formula, case, functional, final-state C–Ge bond length (shorter of the two bonds formed) [Å], length of the longer of the two newly formed C–Ge bonds in the product [Å]
otherwise H-terminated Ge(110), "reaction C2H4(g) → C2H4* (addition to dangling bonds; one C atom bonds to each site) at two top atoms that face each other across a trough (bare Ge and bare Ge), 1.36 nm² cell", r²SCAN+rVV10, 2.02, 2.02